First-principles data

4H-carborundum (space group P6_3mc), gadolinium at the silicon position, 4H polytype, quasi-cubic (k) Si site, charge -1
functional: PBEsol (partly with r2SCAN force constants) + T-matrix
remark: not checked against measurements; the defect's scattering is probably a little low; a charged defect's resonance can depend on the cell's size; from a small supercell, whose images affect the defect strongly
lowest resonant phonon-scattering frequency (sharp or broad, from the scattering phase shifts): 2.9 THz

C (space group Fd-3m), Y on C's site, charge -1
functional: r2SCAN + T-matrix
remark: not checked against measurements
lowest resonant phonon-scattering frequency (sharp or broad, from the scattering phase shifts): 3.8 THz